r²SCAN-D4//ωB97X-D3(BJ) run on gas-phase dissociative ionization e⁻ + Ir(Me-amd)(C2H4)2 → Ir(Me-amd)(C2H4)⁺ + C2H4 + 2 e⁻, Me-amd: N,N'-dimethylacetamidinato (remark: not checked against measurements) finished: thermochemical onset at 0 K = 8.30 eV
CCSD(T)//ωB97X-D3(BJ) run on gas-phase dissociative electron attachment e⁻ + SeMeBr → SeMe + Br⁻ (remark: not checked against measurements) finished: thermochemical onset at 0 K = -1.12 eV
B2GP-PLYP-D3(BJ)//ωB97X-D3(BJ) run on gas-phase dissociative electron attachment e⁻ + Si(CH2Ph)F3 → SiF3 + CH2Ph⁻ (remark: not checked against measurements) finished: thermochemical onset at 0 K = 2.86 eV
r²SCAN-D4//ωB97X-D3(BJ) run on reaction TaCl4Br(g) + e⁻ → TaCl4⁻(g) + Br(g) (remark: not checked against measurements; a ground state's spin is unsure) finished: thermochemical onset at 0 K = 1.41 eV
B2GP-PLYP-D3(BJ)//ωB97X-D3(BJ) run on the gas-phase dissociative electron attachment e⁻ + Sb(vinyl) → Sb + C2H3⁻ (remark: not checked against measurements) finished: thermochemical onset at 0 K = 1.87 eV
B2GP-PLYP-D3(BJ)//ωB97X-D3(BJ) run on gas-phase dissociative ionization e⁻ + RhCp(CO)(NCMe) → RhCp(CO) + MeCN⁺ + 2 e⁻, NCMe: acetonitrile (remark: not checked against measurements; a ground state's spin is unsure) finished: thermochemical onset at 0 K = 13.55 eV
r²SCAN-D4//ωB97X-D3(BJ) run on gas-phase dissociative ionization e⁻ + ZrF3(NMe2) → ZrF2(NMe2)⁺ + F + 2 e⁻ (remark: not checked against measurements) finished: thermochemical onset at 0 K = 13.27 eV
PBE0-D3(BJ)//ωB97X-D3(BJ) run on the gas-phase dissociative electron attachment e⁻ + SbF3 → SbF2 + F⁻ (remark: not checked against measurements) finished: thermochemical onset at 0 K = 1.60 eV